[evGW@r²SCAN] PtTeCl2 (P21/m): computed minimum direct band gap = 3.006 eV
[r2SCAN meta-GGA] Ga8P4As3Sb (P3m1): softest optical mode frequency at q = 0 (negative if unstable) = 31.80 1/cm
[v2-sregTM] SnGe2C (R3m), +2% biaxial strain in the (0001) plane, other dimensions held: D(E) averaged from about 0.2 eV below to about 0.2 eV above EF = 0.059 states/eV per atom
[PBE0] Al2SiS (I-42d), +1% uniaxial strain along [100]: computed minimum direct band gap = 2.790 eV
[r2SCAN meta-GGA] Cu2ScAlSe4 (I-42m), +1% biaxial strain in the (001) plane: strain energy Es = 1.019 meV per atom, avg. in-plane stress (+ = tension) = 0.713 GPa
[DFT (PBEsol)] NbAu2Ag (P4/mmm): single-crystal elastic constant C13 = 148.0 GPa, single-crystal elastic constant C33 = 209.8 GPa, single-crystal elastic constant C44 = 74.61 GPa, intraband plasma frequency ωp (isotropic average) = 6.405 eV, intraband plasma energy for polarisation parallel to the basal plane = 7.028 eV, c-axis Drude plasma frequency = 4.929 eV
[optB86b-vdW] BaCaGe4O10 (P1): computed band gap = 2.4 eV
[r2SCAN meta-GGA] ilmenite-type MnNiO3: net magnetic moment μ = 0.2 μ_B/atom; vs lab value: saturation moment per atom 0.088 μB (298 K, room temperature, not ground state)